First-principles data

Formula	System	Theory	Remark	Quadrupole coupling C_Q of ⁶⁷Zn [MHz]	Field-gradient asymmetry η
amorphous InGaZnO4 (cooled at 3 K/ps)	Zn atom (bonded to 3 O; to 4 O without the defect; 3.18 Å from the defect) at interstitial H (charge -1; as a hydroxyl; nearest metals In at 2.5 Å, In at 2.5 Å, In at 2.7 Å, Zn at 2.8 Å and Zn at 2.8 Å)	DFT-r2SCAN	such values missed their lab check; a learned potential made the glass; it may ionize in a larger cell; metals trap two of the electrons, and in HSE06 such forms are almost never as stable as charge +1; includes a lasting rearrangement of the glass	47.3	0.47